When Fe4OF6 in P-1 is calculated with r2SCAN+U, the electron density of states mass is 0.57 m_e, the effective density of conduction states at 300 K is 1.1e+19 per cm³, the distance to the next conduction band of its spin is 0.82 eV, the hole density of states mass is 31 m_e, the effective density of valence states at 300 K is 4.4e+21 per cm³ and the distance to the next valence band of its spin is 0.01 eV.